Calculated properties

We ran MACE-MPA-0 (machine-learned potential) on palladium sulfide (P63/mmc, #194) (+1% (0001) biaxial strain) and found that its frequency of the lowest Γ-point optical mode (negative values denote imaginary frequencies) is 57.46 cm^-1.
We ran MACE-MPA-0 (machine-learned potential) on MgIn2 (I4/mmm) (+4.5% uniaxial strain along [110]) and found that its frequency of the lowest Γ-point optical mode (negative values denote imaginary frequencies) is 35.45 cm^-1.
When Al3In2As3P2 (Imm2, #44) is calculated with PET-MAD-S 1.6 (machine-learned potential), the frequency of the lowest Γ-point optical mode (negative values denote imaginary frequencies) is 58.00 cm^-1.
When GaScH4F2 (I4/mmm, #139) is calculated with PBEsol, the frequency of the lowest Γ-point optical mode (negative values denote imaginary frequencies) is -232.2 cm^-1.
We ran PBEsol on Sn2AgSe3 (Immm, #71) and found that its frequency of the lowest Γ-point optical mode (negative values denote imaginary frequencies) is 49.59 cm^-1.
We ran PET-OMAD-S (machine-learned potential) on Sc3Pd2Al4 (P-6) and found that its frequency of the lowest Γ-point optical mode (negative values denote imaginary frequencies) is 119.0 cm^-1.
When In4Rh6NbTi (Cmmm, #65) is calculated with PET-MAD-S 1.6 (machine-learned potential) (remark: doubtful: it relaxed to a cell whose proportions differ from the given one's by over 8%), the frequency of the lowest Γ-point optical mode (negative values denote imaginary frequencies) is 70.85 cm^-1.
When Sc4BSb2 (I4/mmm, #139) is calculated with N12, the frequency of the lowest Γ-point optical mode (negative values denote imaginary frequencies) is 90.95 cm^-1.
When Zn2Cd5Se3Te4 (R3m, #160) is calculated with PBEsol, the frequency of the lowest Γ-point optical mode (negative values denote imaginary frequencies) is 17.09 cm^-1.
When FrCu3S2 (P-3m1) is calculated with r2SCAN, the frequency of the lowest Γ-point optical mode (negative values denote imaginary frequencies) is 50.74 cm^-1.
When FeRuSrP2 (I-4m2, #119) is calculated with PET-OMat-S (machine-learned potential), the frequency of the lowest Γ-point optical mode (negative values denote imaginary frequencies) is 99.71 cm^-1.
We ran PET-OMat-S (machine-learned potential) on Fe2CuSe4 (C2/m, #12) and found that its frequency of the lowest Γ-point optical mode (negative values denote imaginary frequencies) is 60.13 cm^-1.
We ran MACE-MPA-0 (machine-learned potential) on NiTa3Ge2Si2 (Pmm2, #25) (remark: doubtful: it relaxed to a cell whose proportions differ from the given one's by over 8%) and found that its frequency of the lowest Γ-point optical mode (negative values denote imaginary frequencies) is 35.80 cm^-1.
When Sc2InS (R-3m) is calculated with MACE-MPA-0 (machine-learned potential), the frequency of the lowest Γ-point optical mode (negative values denote imaginary frequencies) is 104.8 cm^-1.
We ran PBEsol on Zn3Rh12Cr (P4/mmm, #123) and found that its frequency of the lowest Γ-point optical mode (negative values denote imaginary frequencies) is 66.04 cm^-1.
When RhAuMnHf (F-43m, #216) is calculated with PBEsol, the frequency of the lowest Γ-point optical mode (negative values denote imaginary frequencies) is 86.31 cm^-1.
We ran r2SCAN+D3(BJ)-ATM on dibarium trisilicate (P21, #4) (+1.5% (001) biaxial strain) and found that its frequency of the lowest Γ-point optical mode (negative values denote imaginary frequencies) is 46.67 cm^-1.
We ran r2SCAN on SrGa2 (P6/mmm) (+1.5% uniaxial strain along [1-100]) (remark: doubtful) and found that its frequency of the lowest Γ-point optical mode (negative values denote imaginary frequencies) is 68.56 cm^-1.
When MgNa2H4 (I4/mmm, #139) is calculated with r2SCAN, the frequency of the lowest Γ-point optical mode (negative values denote imaginary frequencies) is 106.6 cm^-1.
When AlIn4PSb4 (R3m, #160) is calculated with PET-OMAD-S (machine-learned potential), the frequency of the lowest Γ-point optical mode (negative values denote imaginary frequencies) is 27.07 cm^-1.
We ran PBEsol on PdCoB2 (Pmc21, #26) and found that its frequency of the lowest Γ-point optical mode (negative values denote imaginary frequencies) is 125.9 cm^-1.
We ran r2SCAN on VGaSe4 (Pnc2, #30) and found that its frequency of the lowest Γ-point optical mode (negative values denote imaginary frequencies) is 43.58 cm^-1.
We ran PBEsol on CsS3Cl (R3m, #160) and found that its frequency of the lowest Γ-point optical mode (negative values denote imaginary frequencies) is -105.6 cm^-1, its relative permittivity εr (electronic contribution, averaged over directions) is 3.577 and its polarization-averaged long-wavelength refractive index is 1.891.
When Al2GaInO6 (Cm, #8) is calculated with PBEsol, the frequency of the lowest Γ-point optical mode (negative values denote imaginary frequencies) is 65.76 cm^-1, the relative permittivity εr (electronic contribution, averaged over directions) is 3.980 and the polarization-averaged long-wavelength refractive index is 1.995.
When Pb3Cd2S2Te3 (Cm) is calculated with PET-OMAD-S (machine-learned potential), the frequency of the lowest Γ-point optical mode (negative values denote imaginary frequencies) is 34.42 cm^-1.
We ran PET-OMAD-S (machine-learned potential) on SnSrS2 (R-3m, #166) and found that its frequency of the lowest Γ-point optical mode (negative values denote imaginary frequencies) is 53.68 cm^-1.
When CuLaF4 (P4/mmm, #123) is calculated with r2SCAN, the frequency of the lowest Γ-point optical mode (negative values denote imaginary frequencies) is -82.04 cm^-1.
We ran SevenNet-0 (machine-learned potential) on GaSc3 (Pm-3m, #221) and found that its frequency of the lowest Γ-point optical mode (negative values denote imaginary frequencies) is 92.29 cm^-1.
When Pd2Ir7 (P-31m, #162) is calculated with PET-OMat-S (machine-learned potential), the frequency of the lowest Γ-point optical mode (negative values denote imaginary frequencies) is 73.85 cm^-1.
When C5H5N3O (P-1, #2) (at p = 8 GPa) is calculated with MACE-MPA-0+D3(BJ) (machine-learned potential), the frequency of the lowest Γ-point optical mode (negative values denote imaginary frequencies) is 71.10 cm^-1.
We ran r2SCAN on ZnAu2Ti (P4/mmm, #123) and found that its frequency of the lowest Γ-point optical mode (negative values denote imaginary frequencies) is 68.01 cm^-1.
When C2H6IN (Pbca, #61) is calculated with PET-OMAD-S+D3(BJ) (machine-learned potential) (remark: doubtful: it relaxed to a cell whose proportions differ from the given one's by over 8%), the frequency of the lowest Γ-point optical mode (negative values denote imaginary frequencies) is -57.11 cm^-1.